Task: estimate the HSE06 result for Co on Ti's site in rutile TiO2 (P42/mnm) (charge +1, spin 1, about C1 symmetry, nucleus: Ti with 6 O at 1.82 to 2.17 Å, 2.17 Å from the atom with the most spin) (remark: hardly checked against measurements for such a metal; this charge is never the stable one).
Answer: isotropic ⁴⁷Ti hyperfine coupling a 1.36 MHz and axial ⁴⁷Ti hyperfine coupling b (A∥ = a + 2b) -0.10 MHz

Q: What does HSE06 give for a Ti-for-B substitution (Ti_B) in c-boron nitride (charge 0, spin 1/2, about D2d symmetry, nucleus: Ti with 4 N at 1.85 Å, part of the defect and with the most spin) (remark: transition-metal guests' couplings missed their lab check; much of the isotropic part may be the PAW potential's error; the orbital term is left out, and may be large)?
A: The isotropic ⁴⁷Ti hyperfine coupling a is 33.2 MHz.

Task: estimate the PBEsol on HSE06 geometries result for the Ti-O pair (Ti_Si–O_C) in 4H-silicon carbide (4H polytype, charge +1, spin 1/2, on the hexagonal site of C and the quasi-cubic site of Si, about Cs symmetry, nucleus: Ti with 3 C at 2.00 to 2.14 Å and 1 O at 2.13 Å, part of the defect and with the most spin) (remark: transition-metal guests' couplings missed their lab check; much of the isotropic part may be the PAW potential's error; the orbital term is left out, and may be large).
Answer: isotropic ⁴⁷Ti hyperfine coupling a 22.8 MHz

Q: What does r²SCAN on HSE06 geometries give for B on Mg's site next to Ti on Mg's site in MgO (Fm-3m) (charge 0, spin 3/2, about C1 symmetry, nucleus: Ti with 6 O at 2.08 to 2.26 Å, part of the defect and with the most spin) (remark: transition-metal guests' couplings missed their lab check; a state with opposed spins is lower; the ground state is unsure; much of the isotropic part may be the PAW potential's error; the orbital term is left out, and may be large; in a test radical the isotropic part was over 25% off the all-electron value)?
A: The isotropic ⁴⁷Ti hyperfine coupling a is 15.5 MHz.